Within r2SCAN+rVV10, In-doped wurtzite GaN with In on 33.3% of cation sites ((0001) film biaxially strained by +3%, one Ga₃₂In₁₆N₄₈ SQS, P reversal in 48 f.u., lowest path found, path unconstrained) (remark: not checked against measurements) is found to have a switching barrier of 96.3 meV per formula unit.
The reaction [C2H6N]* + Ru(EtCp)(dmpd) → dmpd* + [C2H6N]Ru(EtCp) (Ru(EtCp)(dmpd) = (2,4-dimethylpentadienyl)(ethylcyclopentadienyl)ruthenium) at a full inhibitor layer of bis(dimethylamino)dimethylsilane (bound by SiMe2(NMe2)2 → SiC4H12N* + C2H6N*; 1.1 per nm²) on bare TiN(100) surface (surface cell area 1.78 nm², p = 10 Pa) was studied in transition-state theory on rev-vdW-DF2//r2SCAN+rVV10 (remark: not checked against measurements; a higher saddle may lie on the way; a structure isn't fully relaxed; an upper limit; from a constrained structure, not a true saddle; its electronic state is in doubt; the true top may be higher; with estimated vibrations), where its Arrhenius activation energy of the reaction from the adsorbed state (250 °C) equals 3.89 eV and its log10 of the rate constant of the reaction from the adsorbed state in s⁻¹ (250 °C) equals -23.9.
Within PBEsol on HSE06 geometries, an O vacancy with added 2 H (charge +4; 1.1 Å into the amorphous Al2O3 from the interface; nearest its centre are O at 1.2 Å, Al at 1.5 Å and H at 1.8 Å) in a stack of non-crystalline Al₂O₃ layer over a non-crystalline InGa₃Zn₂O₈ underlayer (remark: atoms' shifts narrowly missed their lab check; one small model of the interface; includes a wider rearrangement of the stack; atoms move off their sites; the passivant doesn't stay bonded at the defect) is found to have an initial-state O 1s binding-energy shift caused by the defect (one atom 1.2 Å from the defect's centre) of 1.05 eV, an initial-state Al 2p binding-energy shift caused by the defect (one atom 1.5 Å from the defect's centre) of 1.10 eV, an initial-state O 1s binding-energy shift caused by the defect (one atom 2.0 Å from the defect's centre) of 2.35 eV, an initial-state Ga 2p binding-energy shift caused by the defect (one atom 2.2 Å from the defect's centre) of 0.84 eV, an initial-state O 1s binding-energy shift caused by the defect (one atom 2.3 Å from the defect's centre) of 1.56 eV and an initial-state O 1s binding-energy shift caused by the defect (one atom 2.5 Å from the defect's centre) of 0.39 eV.
The reaction BH3(g) → BH2* + H* (dissociative adsorption; BH2 goes to the B atom and H to the Ge atom) at the two atoms of one dimer (bare Ge and bare B) on clean Ge(001) 2×1 (in-plane supercell area 2.56 nm²) was studied in r2SCAN+rVV10, where its zero-point correction to the adsorption energy before reaction equals 0.13 eV and its zero-point correction to the reaction energy (from the separated reactants to the product) equals 0.06 eV.